Computed values

With ωB97M-V//ωB97X-D3(BJ), we obtain for the gas-phase dissociative ionization e⁻ + GaMe(OH) → GaMe⁺ + OH + 2 e⁻ (remark: not checked against measurements) a thermochemical threshold energy at 0 K of 10.65 eV.
Calculations on the electron-induced heterolytic cleavage GaH2(NH3) → GaH(NH3)⁺ + H⁻ in the gas phase with PBE0-D3(BJ)//ωB97X-D3(BJ) (remark: not checked against measurements) yield a thermochemical threshold energy at 0 K of 8.28 eV.
Calculations on the gas-phase ion-pair formation e⁻ + Cu(OH)(dmap) → Cu(OH)⁻ + dmap⁺ (rearranged) + e⁻ (dmap: 1-dimethylamino-2-propoxo) with ωB97M-V//ωB97X-D3(BJ) (remark: not checked against measurements) yield a thermochemical threshold energy at 0 K of 7.14 eV.
With ωB97M-V//ωB97X-D3(BJ), we obtain for the gas-phase dissociative ionization e⁻ + Pt(CO)4 → Pt(CO)3 + CO⁺ + 2 e⁻ (remark: not checked against measurements) a thermochemical threshold energy at 0 K of 14.80 eV.
With PBE0-D3(BJ)//ωB97X-D3(BJ), we obtain for the gas-phase dissociative ionization e⁻ + WEtF5 → WF5 + C2H5⁺ + 2 e⁻ (remark: not checked against measurements) a thermochemical threshold energy at 0 K of 10.07 eV.
Calculations on the gas-phase dissociative ionization e⁻ + CF2=CFCH=CH2 → CH2CCFCF2⁺ + H + 2 e⁻ (parent molecule: 1,1,2-trifluoro-1,3-butadiene) with r²SCAN-D4//ωB97X-D3(BJ) yield a thermochemical threshold energy at 0 K of 11.74 eV.
Calculations on the gas-phase dissociative ionization e⁻ + SiI(NMe2)3 → SiI(NMe2)2 + NMe2⁺ + 2 e⁻ with B2GP-PLYP-D3(BJ)//ωB97X-D3(BJ) (remark: not checked against measurements; a ground state's spin is unsure; the ion is taken intact, though it has a lower isomer) yield a thermochemical threshold energy at 0 K of 12.89 eV.
With PBE0-D3(BJ)//ωB97X-D3(BJ), we obtain for the gas-phase dissociative ionization e⁻ + Ti(OtBu) → Ti + OtBu⁺ (rearranged) + 2 e⁻ (remark: not checked against measurements; a ground state's spin is unsure) a thermochemical threshold energy at 0 K of 9.96 eV.